a free-standing (-111) film of 6 cation layers cut from monoclinic (P21/c) Hf0.5Zr0.5O2 (Hf and Zr in alternate planes, bare, doped with 2 In for Hf and 1 O vacancy per 44 Å² cell, dopants in the second cation layer) was studied in LDA on r2SCAN+rVV10 geometries (remark: not checked against measurements; includes a move of the O vacancy to the surface), where its E_sol per In (bixbyite In2O3 → monoclinic HfO2) equals 0.688 eV per In and its Δ(E_vac,near − E_vac,far) on doping (faces near to and far from the dopants) equals -0.69 eV.
Within r2SCAN+rVV10, an m-ZrO2 (-111) slab in vacuum (P21/c, 6 cation layers) (clean surfaces, 2 In substituting for Zr and 1 O vacancy per 44 Å² cell, dopants in the subsurface (second) cation layer) (remark: not checked against measurements; includes a move of the O vacancy to the surface) is found to have an E_sol per In (bixbyite In2O3 → monoclinic ZrO2) of 0.707 eV per In and a Δ(E_vac,near − E_vac,far) on doping (faces near to and far from the dopants) of -0.72 eV.